Calculated properties

r2SCAN+rVV10 gives monoclinic Ce1 Mg1 Na2 Se4 (No. 10) a me* of 36.00 m0.
r2SCAN gives rhombohedral Ir2 Pd1 Sn4 (No. 166) a principal component of the electric field gradient at the palladium site of -11.6 ×10²¹ V/m², a Pd quadrupolar asymmetry parameter ηQ of 0.00, an unsigned quadrupole coupling constant (QCC) of Pd of 186 MHz and a position of the highest-frequency peak in the palladium NQR spectrum of 55.7 MHz.
r2SCAN predicts that Hf2FePd (P4/mmm) has a modulus of rigidity (G) of 54.8 GPa, a Young's modulus E of 147 GPa, a Poisson's ratio of 0.34, a mass per unit volume of 12.7 g/cm3, a bulk modulus −V(∂P/∂V) of 153 GPa and a universal anisotropy index A^U of 0.10.
r2SCAN gives orthorhombic Al4 Ba2 Cu1 Ir1 (No. 38) a modulus of rigidity (G) of 31.9 GPa, a Young's modulus E of 80.2 GPa, a Poisson's ratio of 0.26, a mass per unit volume of 5.54 g/cm3, a bulk modulus −V(∂P/∂V) of 54.1 GPa and a universal anisotropy index A^U of 0.99.
r2SCAN+rVV10 predicts that Mg3Si4O10(O2) (Cc) has a modulus of rigidity (G) of 31.3 GPa, a Young's modulus E of 82.0 GPa, a Poisson's ratio of 0.31, a mass per unit volume of 2.74 g/cm3, a bulk modulus −V(∂P/∂V) of 47.0 GPa and a universal anisotropy index A^U of 17.
r2SCAN predicts that PbSbO2Br (Cmcm) has a nearest-neighbour bond length d(Sb–O) of 2.11 angstrom, a nearest-neighbour bond length d(Pb–O) of 2.53 angstrom and a nearest-neighbour bond length d(Pb–Br) of 3.24 angstrom.
r2SCAN gives monoclinic Pt1 Sn2 (No. 14) a Fermi-level density of states g(EF) in the presence of SOC of 0.43 per eV per atom.
r2SCAN gives tetragonal Ge1 Hf2 Pt9 (No. 123) a ħω_p of 1.80 eV, a root-mean-square Fermi velocity of 2.83 ×10⁵ m/s, a ρλ of 46.1 ×10⁻¹⁶ Ω m², a plasma frequency along the direction where it is lowest of 1.45 eV, a largest principal value of ωp of 1.95 eV and a resistivity × MFP along the best axis of 40.6 ×10⁻¹⁶ Ω m².
HSE06 gives MgUF6 (Fm-3m) a size of the largest magnetic moment inside any uranium atomic sphere of 1.67 μ_B.
r2SCAN gives the 119Sn Mössbauer effect in monoclinic In3 Sn1 Sr2 (No. 8) an isomer shift (IS) at the Sn site relative to CaSnO3 or SnO2 of 2.09 mm/s, a ΔEQ(Sn) of -0.72 mm/s, a principal component of the electric field gradient at the tin site of 8.02 ×10²¹ V/m² and a Sn quadrupolar asymmetry parameter ηQ of 0.69.
r2SCAN gives Y2Mg3Au4 (P-3m1) a hyperbolic spectral bandwidth Δ(ħω) of 0.00 eV and an average interband dielectric loss factor ε″ over the 800–2500 nm band of 43.
r2SCAN gives cubic Ba8 Ga7 (No. 198) a n(Ba 5p) per atom summed over filled states of 6.0, a normalized first moment of the occupied Ba 5p projected density of states about the VBM of -14.29 eV, a n(Ga 4s) per atom summed over filled states of 1.4, a normalized first moment of the occupied Ga 4s projected density of states about the VBM of -5.47 eV, a n(Ga 4p) per atom summed over filled states of 2.8 and a normalized first moment of the occupied Ga 4p projected density of states about the VBM of -1.58 eV.
r2SCAN predicts that Cs3Ag(SeO4)2 (P-3m1) has a theoretical minimum direct band gap of 3.17 eV.
r2SCAN+rVV10 gives monoclinic Br12 Na2 Sn5 (No. 12) a principal component of the electric field gradient at the sodium site of -0.61 ×10²¹ V/m², a Na quadrupolar asymmetry parameter ηQ of 0.25, an unsigned quadrupole coupling constant (QCC) of Na of 1.54 MHz and a position of the highest-frequency peak in the sodium NQR spectrum of 0.776 MHz.
r2SCAN predicts that the 99Ru Mössbauer effect in trigonal Cl6 Li1 Na1 Ru1 (No. 163) has a chemical isomer shift of Ru relative to ruthenium metal of -0.40 mm/s, a quadrupole coupling eQV_zz at the Ru site of 1.61 mm/s, a principal component of the electric field gradient at the ruthenium site of 20.8 ×10²¹ V/m² and a Ru quadrupolar asymmetry parameter ηQ of 0.02.
r2SCAN+U predicts that hexagonal Fe1 O3 Sc1 (No. 194) has a rate of change of the band gap with pressure of -4.5 meV/GPa, a theoretical slope of Eg versus the natural logarithm of volume of 0.87 eV, a theoretical dE_g^dir/d ln V of 0.97 eV, a log-log slope of magnetic moment versus volume of 0.11 and a bulk modulus −V(∂P/∂V) of 192 GPa.
HSE06 predicts that monoclinic F4 Ir1 O2 Rb2 (No. 12) has a theoretical minimum direct band gap of 1.87 eV.
r2SCAN predicts that cubic Ag1 Pd5 Se8 (No. 216) has a ħω_p (intraband, unscreened) of 2.48 eV, a lowest plasmon frequency of 18.31 eV, a solar absorptivity of the opaque material of 45 %, a visible light transmittance of a 10 nm film of 27 % and an average interband dielectric loss factor ε″ over the 800–2500 nm band of 28.
r2SCAN gives orthorhombic B2 Co1 Mo2 (No. 71) a N(EF) of 0.52 per eV per atom.
r2SCAN+rVV10 predicts that AgSbBr4 (C2/c) has an in-plane me* of 1.2 m0, a m*_DOS (electrons) of 3.1 m0, an effective density of states in the conduction band at 300 K of 1.4e+20 per cm³, an energy difference between the first and second conduction bands of 0.19 eV, a hole mass of 0.59 m0 and an in-plane hole effective mass of 0.51 m0.
r2SCAN predicts that rhombohedral Mg4 Pt1 Zn2 (No. 166) has an ε2^inter(3 eV) of 7.4 and an ε2^inter(5 eV) of 4.0.
r2SCAN gives monoclinic Au2 Pd3 Y2 (No. 12) a colour parameter L* of 73, a colour parameter a* of 2, a CIELAB yellow-blue coordinate b* of 4 and a CIELAB chroma of 4.
r2SCAN predicts that orthorhombic P4 Si1 Sr3 (No. 62) has a me*[010] of 0.81 m0, an electron m* (∥ a) of 1.7 m0 and an effective electron mass in the c direction of 2.2 m0.
r2SCAN predicts that hexagonal Al2 Mg3 Y3 Zn1 (No. 189) has a ΔHf of -0.37 eV per atom.